Computed values

r2SCAN run on Cs2Cu2HfSe4 (space group P1) finished: energy measured from that of the C222 ordering with an unlike-pair fraction of 100% = 103.9 meV/atom